With HISS, we obtain for interstitial N2 in a-InGaZnO with In:Ga:Zn = 2:1:1 (average over sites adjacent to voids) (remark: a learned potential made the glass; not checked against measurements; a lower hop is often missed; one hop doesn't show how mobile it is) a lowest barrier for an elementary N2 migration step at charge 0 of 1.75 eV.
With DD-PBE0, we obtain for one H sitting in an O vacancy of amorphous Sn-Zn oxide having Sn:Zn = 1:1 (site average) (remark: a learned potential made the glass; not checked against measurements; only 4 of 12 sites gave a value) a lowest barrier for a single H hop between metal atoms, charge state +1 of 1.17 eV.
With HSE06, we obtain for one H sitting in an O vacancy of amorphous In-W oxide having In:W = 5:1 (site average) (remark: a learned potential made the glass; not checked against measurements; in r2SCAN it would probably ionise first at some sites) a lowest Eb, metal-bound H → OH, single hop, charge +1 of 1.15 eV and a lowest barrier for a single H hop between metal atoms, charge state +1 of 1.26 eV.
Calculations on amorphous indium magnesium zinc oxide (In:Mg:Zn = 3:1:2 in atomic ratio) with interstitial hydrogen (site average) with r²SCAN (remark: a learned potential made the glass; not checked against measurements; in r2SCAN it would probably ionise first at some sites) yield a lowest barrier for a single H hop between metal atoms, charge state -1 of 0.73 eV.
Calculations on one F atom replacing one O atom in amorphous In-Ga-Zn oxide (In:Ga:Zn atomic ratio 1:1:4) (site average) with HSE06 (remark: a learned potential made the glass; not checked against measurements; a lower hop is often missed; one hop doesn't show how mobile it is) yield a minimum F jump barrier, charge state +1 of 1.49 eV.
With HSE06, we obtain for missing oxygen atom in amorphous In-Ga-Zn oxide with In, Ga and Zn in the atomic ratio 2:3:1 (average over 11 sites, each O site surrounded by 1 In + 2 Ga) (remark: a learned potential made the glass; not checked against measurements) a lowest single-hop barrier, charge +2, vacancy moving of 0.78 eV.
Calculations on one H sitting in an O vacancy of amorphous In-Y oxide having In:Y = 5:1 (site average) with HISS (remark: a learned potential made the glass; not checked against measurements; in r2SCAN it would probably ionise first at some sites) yield a lowest Eb, metal-bound H → OH, single hop, charge +1 of 1.33 eV and a lowest barrier for a single H hop between metal atoms, charge state +1 of 1.39 eV.
Calculations on H interstitial in amorphous In-La-O (In:La = 5:1) (site average) with HISS (remark: a learned potential made the glass; not checked against measurements; a larger cell would probably lower r2SCAN's barrier at some sites) yield a lowest Eb, metal-bound H → OH, single hop, charge -1 of 1.36 eV.
Calculations on O interstitial in amorphous Ga-Zn-O (Ga:Zn = 1:2) (site average) with DD-PBE0 (remark: a learned potential made the glass; not checked against measurements; it may sooner change its charge at most sites; a lower hop is often missed) yield a lowest single-hop barrier (charge 0, the O-O bond passes to another pair of O) of 1.63 eV.
Calculations on one Cl atom replacing one O atom in amorphous In-Ga-Zn oxide (In:Ga:Zn atomic ratio 5:1:3) (site average) with HISS (remark: a learned potential made the glass; not checked against measurements; a lower hop is often missed; one hop doesn't show how mobile it is) yield a minimum Cl jump barrier, charge state +1 of 1.26 eV.
Calculations on F at an interstitial site in low-density amorphous InGaZnO4, ρ = 5.24 g cm⁻³ (site average) with DD-PBE0 (remark: a learned potential made the glass; not checked against measurements; a lower hop is often missed; one hop doesn't show how mobile it is) yield a minimum F jump barrier, charge state -1 of 0.94 eV.
Calculations on amorphous indium gallium zinc oxide (In:Ga:Zn = 1:2:1 in atomic ratio) with interstitial chlorine (site average) with DD-PBE0 (remark: a learned potential made the glass; not checked against measurements; a lower hop is often missed; one hop doesn't show how mobile it is) yield a minimum Cl jump barrier, charge state -1 of 1.32 eV.